Computed values

| crystal | case | theory | remark | infrared intensity (per cell, field normal to the surface) [km/mol] |
|---|---|---|---|---|
| Si(110):Cl | band of the antisymmetric Si-Cl stretch of Cl bonded to Si (2 modes per cell) at the reacting site after the step SiCl2(g) + Cl* → SiCl3* (at a surface Si atom), cell area 1.3 nm² | rev-vdW-DF2 | not checked against measurements; the product may have lower forms | 0.0 |
| α-cristobalite SiO2(101) surface with 4.9 single silanol groups per nm² | band of the antisymmetric C-H stretch of CH3 bonded to O (2 modes per cell) at the reacting site after the step O-H* + Hf(MeCp)2Me(OMe) → O-Hf(MeCp)2(OMe)* + CH4, cell area 1.6 nm² | r2SCAN+rVV10 | not checked against measurements; the product may have lower forms | 7.3 |
| β-Si3N4(0001) surface terminated with 6.0 NH2 and 6.0 NH per nm² | band of the antisymmetric Si-N stretch of NH bonded to two Si (one mode per cell) at the reacting site after the step N-H* + SiH2I2 → N-SiH2I* + HI, cell area 1.5 nm² | GGA-PBEsol | not checked against measurements; the product may have lower forms | 76 |
| (110)-oriented germanium with hydrogen surface termination outside the reaction site | band of the antisymmetric P-H stretch of PH2 bonded to Ge (one mode per cell) at the reacting site after the step PH3(g) → PH2* + H* (at two bonded surface atoms (bare Ge and bare Ge)), cell area 1.4 nm² | GGA-PBEsol | not checked against measurements; the product may have lower forms | 0.0 |